DFT-PBEsol run on hexagonal FeAl₆Ge₂(101̄0) slab (P6̄2m), 11.7 Å film (remark: doubtful) finished: vacuum work function = 3.9 eV
r2SCAN+SOC run on AuCu3In (Imma), (001) surface, 19.1 Å film finished: vacuum work function = 4.3 eV